We ran DFT-HSE06 on Bi₄CuRh₄SnIr₃Te₃Se₈ (R3, no. 146) and found that its calculated bandgap energy is 0.57 eV.